First-principles data

With HSE06 ΔSCF on r²SCAN+rVV10 geometries, we obtain for a C atom (in C4H12NSi; bonded to 3 H and C; one of 2 alike) of the adsorbed product of the step O-H* + SiH2(NEt2)2 → O-SiH2(NEt2)* + HNEt2 on hydroxylated wurtzite ZnO(10-10) bearing terminal OH, bridging OH and H₂O at 3.0, 3.0 and 3.0 per nm² respectively (adsorbed at a surface density of 0.75 × 10¹⁴ per cm²) (remark: not checked against measurements; the product may have lower forms) a C 1s core-level shift (CLS) relative to C bonded to 3 H and C in gas-phase SiH2(NEt2)2 of -0.74 eV.
With RPBE ΔSCF on r²SCAN+rVV10 geometries, we obtain for a C atom (in C2H5; bonded to 2 H and C, and to Rh of the surface; one of 2 alike) of the adsorbed product of the step ZnEt* → Zn* + Et* (earlier: ZnEt2 dissociates at its bond to Et) on bare Rh(111) surface (adsorbed at a surface density of 1.01 × 10¹⁴ per cm²) (remark: not checked against measurements; the product may have lower forms) a C 1s CLS (reference: C bonded to 3 H and C in gas-phase Et2Zn, work function φ of the adsorbate-free surface added) of -2.29 eV.
With r²SCAN ΔSCF on r²SCAN+rVV10 geometries, we obtain for a C atom (in C5HF6O2; bonded to 3 F and C; one of 2 alike) of reacted hexafluoroacetylacetone (enol) (split into C5HF6O2 (on Mo) and H (on O)) on O(2×1)/Mo(110) with threefold-hollow adsorption at θ_O = 0.5 (adsorbed at a surface density of 0.89 × 10¹⁴ per cm²) (remark: not checked against measurements; other products may be lower) a core-level C 1s binding-energy shift (relative to C bonded to 3 F and C in gaseous Hhfac, a mean over 2 such atoms, after adding the adsorbate-free surface's work function) of -2.64 eV, an initial-state part of the C 1s shift (relative to C bonded to 3 F and C in gaseous Hhfac, a mean over 2 such atoms, after adding the adsorbate-free surface's work function) of -0.13 eV and a final-state (screening) part of the C 1s shift (relative to C bonded to 3 F and C in gaseous Hhfac, a mean over 2 such atoms, after adding the adsorbate-free surface's work function) of -2.51 eV.
With HSE06 ΔSCF on r²SCAN+rVV10 geometries, we obtain for a C atom (bonded to 2 H, C and Ga; one of 2 alike) of intact adsorbed GaEt3 on bare m-HfO₂(001) surface (adsorbed at a surface density of 0.95 × 10¹⁴ per cm²) (remark: not checked against measurements; the surface is metastable, as it has a lower form) a core-level C 1s binding-energy shift relative to C bonded to 2 H, C and Ga in gaseous GaEt3 of -0.61 eV.
With r²SCAN ΔSCF on r²SCAN+rVV10 geometries, we obtain for a C atom (in C3H9Si; bonded to 3 H and Si; one of 3 alike) of the adsorbed product of the step SiMe3(NMe2) → SiMe3* + NMe2* on O(2×1)/W(110) with threefold-hollow adsorption at θ_O = 0.5 (adsorbed at a surface density of 0.88 × 10¹⁴ per cm²) (remark: not checked against measurements; the product may have lower forms; the hole is probably overscreened in this small cell) a core-level C 1s binding-energy shift (relative to C bonded to 3 H and Si in gaseous SiMe3(NMe2), after adding the adsorbate-free surface's work function) of -0.21 eV and a relaxation contribution to the C 1s XPS chemical shift (referenced to C with 3 H and one Si as bonded neighbors in TMSDMA vapor, work function of the surface before adsorption added) of -1.56 eV.
Calculations on a C atom (bonded to 2 H, C and Al, and to Si of the surface) of intact adsorbed AlEt3 on bare (0001) β-Si₃N₄ (adsorbed at a surface density of 0.67 × 10¹⁴ per cm²) with HSE06 ΔSCF on r²SCAN+rVV10 geometries (remark: not checked against measurements; the surface is metastable, as it has a lower form; at best metastable, as a reacted form is lower) yield a carbon 1s core-electron binding energy shift (ΔCEBE) from C bonded to 2 H, C and Al in an isolated Al(C₂H₅)₃ molecule of 1.13 eV.
With PBEsol ΔSCF on r²SCAN+rVV10 geometries, we obtain for a C atom (in C8H20N2Si; bonded to N and 3 C; C-N 1.49 Å, C-C 1.53 Å) of reacted SiH2(NHtBu)2 (split into C8H20N2Si (on Ir) and 2 × H (on Ir)) on bare Ir(111) (coverage 0.63 per nm²) (remark: not checked against measurements; other products may be lower; a charge-transfer final state, so the main line may lie higher) a core-level C 1s binding-energy shift (relative to C bonded to N and 3 C in gaseous SiH2(NHtBu)2, after adding the adsorbate-free surface's work function) of -0.09 eV.
Calculations on a C atom (bonded to 3 H and Si; one of 6 alike) of intact adsorbed SiMe3(NHSiMe3) on bare Si(100), with buckled dimers (p(2×2)) (coverage 0.85 per nm²) with PBEsol ΔSCF on r²SCAN+rVV10 geometries (remark: not checked against measurements; at best metastable, as a reacted form is lower) yield a core-level C 1s binding-energy shift (relative to C bonded to 3 H and Si in gaseous SiMe3(NHSiMe3)) of -0.32 eV.
Calculations on a C atom (in C12H33HfN4, which has no bond to the surface; bonded to 3 H and N; C-N 1.45 Å; one of 3 alike) of reacted Hf(NEtMe)4 (turned into C12H33HfN4 (with H from the slab, with no bond to the surface)) on Ru(0001) with one fcc-bound H atom per top-layer Ru atom (adsorbed at a surface density of 0.63 × 10¹⁴ per cm²) with RPBE ΔSCF on r²SCAN+rVV10 geometries (remark: not checked against measurements; other products may be lower; the hole is probably overscreened in this small cell; a charge-transfer final state, so the main line may lie higher) yield a core-level C 1s binding-energy shift (relative to C bonded to 3 H and N in gaseous Hf(NEtMe)4, a mean over 4 such atoms, after adding the adsorbate-free surface's work function) of 1.12 eV.
With HSE06 ΔSCF on r²SCAN+rVV10 geometries, we obtain for a C atom (bonded to 2 F and C, and to Ge of the surface) of intact adsorbed hexafluorobutadiene on bare Si0.5Ge0.5(100), with buckled dimers (p(2×2)) (coverage 0.82 per nm²) (remark: not checked against measurements; one random arrangement of the alloy) a C 1s CLS vs. the C site with 2 F and one C as bonded neighbors in gas-phase C₄F₆ of -2.58 eV.
With PBEsol ΔSCF on r²SCAN+rVV10 geometries, we obtain for a C atom (in C4H10Al; bonded to 2 H, C and Al) of reacted AlEt3 (split into C4H10Al (on Al and N) and C2H5 (on Al)) on bare AlN(10-10) (coverage 1.08 per nm²) (remark: not checked against measurements; other products may be lower) a carbon 1s core-electron binding energy shift (ΔCEBE) from C bonded to 2 H, C and Al in an isolated Al(C₂H₅)₃ molecule of -0.34 eV.
Calculations on a C atom (bonded to H, C and N; 1.2 Å above the adsorbate-free surface's top heavy atom) of intact adsorbed imidazole on hydroxylated anatase TiO2(001), with 4.7 terminal OH per nm² (coverage 0.78 per nm²) with HSE06 ΔSCF on r²SCAN+rVV10 geometries (remark: not checked against measurements; the real surface's full reconstruction is left out) yield a core-level C 1s binding-energy shift (relative to C bonded to H, C and N in gaseous imidazole, 1.37 and 1.37 Å from its heavy neighbours) of 0.35 eV.
With CCSD(T) with a fixed core hole on r²SCAN+rVV10 geometries, we obtain for a C atom (bonded to 3 H and Si; one of 3 alike) of gaseous chlorotrimethylsilane (SiMe3Cl) (in the isolated-molecule limit) a XPS chemical shift of C 1s vs. C bonded to 4 H in CH₄(g) of -0.70 eV.
Calculations on Be on Si's site next to interstitial O in 4H-SiC in P63mc (4H polytype, charge -2, on the Si site with 4 C at 1.89 to 1.90 Å, atom: C with 1 O at 1.43 Å and 3 Si at 1.82 to 1.86 Å, 1.4 Å from the defect) with PBEsol ΔSCF on r²SCAN geometries (remark: such values missed their lab check) yield a C 1s binding energy shift with respect to the corresponding site in the pristine bulk of -0.31 eV and a C 1s core-level binding energy shift relative to the average over C sites in the perfect crystal of -0.34 eV.
With r²SCAN ΔSCF on r²SCAN+rVV10 geometries, we obtain for a C atom (bonded to 2 H, O and C; one of 5 alike) of intact adsorbed Nb(OEt)5 on α-cristobalite SiO2(101) with 4.9 single silanols per nm² (coverage 0.61 per nm²) (remark: not checked against measurements) a core-level C 1s binding-energy shift (relative to C bonded to 2 H, O and C in gaseous Nb(OEt)5) of -0.14 eV.
Calculations on a C atom (in C3H8AlO2; bonded to 3 H and C; one of 2 alike) of the adsorbed product of the step O-AlMe(OiPr)* + H2O → O-Al(OH)(OiPr)* + CH4 (earlier: AlMe2(OiPr) monomer binds at O-H and loses Me as CH4) on amorphous Ta2O5 with 4.7 OH per nm² (coverage 0.79 per nm²) with PBEsol ΔSCF on r²SCAN+rVV10 geometries (remark: not checked against measurements; one small patch, and a learned potential made the glass; the surface is metastable, as it has a lower form; the product may have lower forms) yield a C 1s binding energy shift relative to C bonded to 3 H and C in gas-phase AlMe2(OiPr) of -1.14 eV.
With HSE06 ΔSCF on r²SCAN+rVV10 geometries, we obtain for a C atom (in C6H18HfN3; bonded to 3 H and N; one of 6 alike) of the adsorbed product of the step O-H* + Hf(NMe2)4 → O-Hf(NMe2)3* + HNMe2 on hexagonal La₂O₃(0001) hydroxylated to 10.0 OH groups/nm² (adsorbed at a surface density of 0.83 × 10¹⁴ per cm²) (remark: not checked against measurements; one of several forms of this termination; the surface is metastable, as it has a lower form; the product may have lower forms; a little less sure, as it converged slowly) a C 1s CLS referenced to C bonded to 3 H and N in free Hf(NMe2)4, average of 8 like atoms of -1.99 eV.
Calculations on a C atom (bonded to 4 Si at 1.87 to 1.89 Å; 3.2 Å from the defect's centre; 3.7 Å into the 4H-SiC from the interface) at a C vacancy (charge 0; 5.6 Å into the 4H-SiC from the interface) in a stack of SiO2 on 4H-SiC(1-100) with r²SCAN ΔSCF on HSE06 geometries (remark: atoms' shifts narrowly missed their lab check; one small model of the interface) yield a C 1s XPS chemical shift from the mean binding energy in the defect-free 4H-SiC interior of -0.12 eV.
With r²SCAN ΔSCF on r²SCAN+rVV10 geometries, we obtain for a C atom (bonded to 3 H and N; one of 2 alike) of intact adsorbed SiMe3(NMe2) on bare Cu(100) surface (adsorbed at a surface density of 0.99 × 10¹⁴ per cm²) (remark: not checked against measurements) a core-level C 1s binding-energy shift (relative to C bonded to 3 H and N in gaseous SiMe3(NMe2), after adding the adsorbate-free surface's work function) of -0.82 eV, a C 1s BE shift (initial-state only, adsorbate-free surface WF added, vs. C bound to 3 H and N in TMSDMA gas) of 1.49 eV and a relaxation contribution to the C 1s XPS chemical shift (referenced to C with 3 H and one N as bonded neighbors in TMSDMA vapor, work function of the surface before adsorption added) of -2.31 eV.
With HSE06 ΔSCF on r²SCAN+rVV10 geometries, we obtain for a C atom (bonded to H and 2 C) of intact adsorbed hexafluoroacetylacetone (enol) on bare bixbyite In2O3(111) (coverage 0.56 per nm²) (remark: not checked against measurements) a C 1s core-level shift (CLS) referenced to C bonded to H and 2 C atoms in gas-phase hexafluoroacetylacetone (Hhfac) of -2.38 eV.
With r²SCAN ΔSCF on r²SCAN+rVV10 geometries, we obtain for a C atom (in C2H5; bonded to 2 H and C, and to Al of the surface) of reacted ZnEt2 (split into C2H5Zn (on O) and C2H5 (on Al)) on bare amorphous Al2O3 (coverage 0.90 per nm²) (remark: not checked against measurements; one small patch, and a learned potential made the glass; other products may be lower) a C 1s core-level shift vs. C bonded to 2 H, C and Zn in gas-phase ZnEt2 of -0.51 eV, a ΔE_IS(C 1s) relative to C bonded to 2 H, C and Zn in ZnEt2 gas of 0.16 eV and a final-state (screening) part of the C 1s shift (relative to C bonded to 2 H, C and Zn in gaseous ZnEt2) of -0.67 eV.
With r²SCAN ΔSCF on r²SCAN+rVV10 geometries, we obtain for a C atom (in C4F5; bonded to 2 C and F; C-C 1.37 to 1.40 Å, C-F 1.42 Å) of reacted hexafluorobutadiene (split into C4F5 (on Mg and O) and F (on Mg)) on bare MgO(100) surface (adsorbed at a surface density of 0.71 × 10¹⁴ per cm²) (remark: not checked against measurements; other products may be lower) a core-level shift of C 1s relative to C bonded to 2 C and F in gaseous C₄F₆ of -3.24 eV, an initial-state part of the C 1s shift (relative to C bonded to 2 C and F in gaseous C4F6) of -2.06 eV and a final-state (screening) part of the C 1s shift (relative to C bonded to 2 C and F in gaseous C4F6) of -1.18 eV.
With r²SCAN ΔSCF on r²SCAN+rVV10 geometries, we obtain for a C atom (in C2H6N; bonded to 3 H and N; one of 2 alike) of reacted Sn(NMe2)4 (split into C6H18N3Sn (on Ta) and C2H6N (on Ta)) on distorted form of the adsorbate-free c-TaN(100) surface (adsorbed at a surface density of 0.65 × 10¹⁴ per cm²) (remark: not checked against measurements; the thin slab distorts; the surface is metastable, as it has a lower form; the slab is probably too thin, so it may be 0.4 eV off; other products may be lower) a Fermi-referenced carbon 1s binding energy plus the adsorbate-free surface's work function, minus the 1s binding energy of carbon bonded to 3 H and N in gaseous Sn(NMe2)4 of -1.69 eV, an initial-state ΔBE of C 1s (reference: C bonded to 3 H and N in Sn(NMe2)4 vapor, work function of the adsorbate-free surface added) of 0.32 eV and a final-state (screening) part of the C 1s shift (relative to C bonded to 3 H and N in gaseous Sn(NMe2)4, after adding the adsorbate-free surface's work function) of -2.01 eV.
With HSE06 ΔSCF on r²SCAN+rVV10 geometries, we obtain for a C atom (bonded to H and 2 C; one of 4 alike) of intact adsorbed benzene on bare Ge(100), with buckled dimers (p(2×2)) (coverage 0.78 per nm²) (remark: not checked against measurements) a core-level C 1s binding-energy shift (relative to C bonded to H and 2 C in gaseous C6H6) of -1.57 eV.
With HSE06 ΔSCF on r²SCAN+rVV10 geometries, we obtain for a C atom (bonded to 3 H and Si; one of 6 alike) of intact adsorbed SiMe3(NHSiMe3) on bare InP(110) (coverage 0.68 per nm²) (remark: not checked against measurements) a core-level C 1s binding-energy shift (relative to C bonded to 3 H and Si in gaseous SiMe3(NHSiMe3)) of 0.02 eV.
With PBEsol ΔSCF on r²SCAN+rVV10 geometries, we obtain for a C atom (in C9H21O3Ti; bonded to 3 H and C; one of 6 alike) of the adsorbed product of the step O-H* + Ti(OiPr)4 → O-Ti(OiPr)3* + iPrOH on (010) β-Ga₂O₃ hydroxylated to 5.8 bridging and 5.8 terminal OH/nm² (adsorbed at a surface density of 0.73 × 10¹⁴ per cm²) (remark: not checked against measurements; the product may have lower forms) a core-level C 1s binding-energy shift (relative to C bonded to 3 H and C in gaseous Ti(OiPr)4) of -0.38 eV.
With HSE06 ΔSCF on r²SCAN+rVV10 geometries, we obtain for a C atom (in C5H16NSi, which has no bond to the surface; bonded to 3 H and Si; C-Si 1.85 Å; one of 2 alike) of reacted SiMe3(NMe2) (turned into C5H16NSi (with H from the slab, with no bond to the surface)) on GaN(0001) with its top Ga layer fully capped by OH and H₂O in a 3:1 ratio (adsorbed at a surface density of 0.95 × 10¹⁴ per cm²) (remark: not checked against measurements; the slab has an unscreened polarization field; the surface is metastable, as it has a lower form; other products may be lower) a ΔBE(C 1s) vs. C bonded to 3 H and 1 Si in Me3SiNMe2(g) of 0.38 eV.